Computed values

crystal & space group & system & functional & remark & result \\
\hline
monoclinic ordered MoS₁.₅Se₀.₅ & No. 11 & free-standing 2D crystal, 1-layer slab & optB88-vdW & doubtful & IP 6.18 eV \\
Hf2ZrSe6 & P-31m & sheet, 4 layers & optB88-vdW & - & IP 5.70 eV \\
MoS2 & - & neutral S vacancy in a sheet, under +1.5% of biaxial strain in its plane, 36-atom cell & LDA & - & EA 4.99 eV \\
Hf4Se7Te & Pm & - & PBE & doubtful: it includes the strain energy of another functional's geometry & formation energy per atom -1.29 eV/atom \\
cubic carbon & No. 227 & (111) face, H-terminated 22.6 Å slab & r2SCAN+rVV10 & - & IP 3.45 eV \\
rocksalt lithium chloride & No. 225 & (110) face, 10.7 Å thin film & optB88-vdW & - & specific surface energy 0.55 J m-2 \\
orthorhombic Al₃P₂As & No. 31 & - & r2SCAN+D3(BJ) & - & calculated smallest direct gap 1.655 eV \\
tungsten(IV) selenide & - & neutral Se monovacancy (V_Se) in a sheet, simulation box of 36 atoms & HSE03 & doubtful & IP 5.44 eV \\
rhombohedral AlGa₅N₆ & No. 146 & O dopant on a N site (O_N) (site 4 of 4), 16.7% O substitution & WC & doubtful & total spin moment m_s of the cell 0.167 μ_B; maximum local spin moment 0.013 μ_B \\
rhombohedral Sn₂Li₅ & No. 166 & (0001) face, 13.2 Å thin film & PBE & - & density of states within about 0.2 eV of the Fermi energy 0.505 states/eV per atom \\
monoclinic ordered Ta₀.₇₅Nb₀.₂₅N & No. 6 & Zr dopant on a Ta site (Zr_Ta) (site 1 of 3), 16.7% Zr substitution & PBE & - & a-axis length 5.673 Å; b lattice parameter 3.254 Å; lattice constant c 5.765 Å; average distance from the dopant site to its 4 nearest neighbors 2.185 Å; lattice volume change on a per-atom basis 2.125 % \\
orthorhombic NaKTe & No. 62 & - & PBEsol & - & calculated energy band gap 2.01 eV \\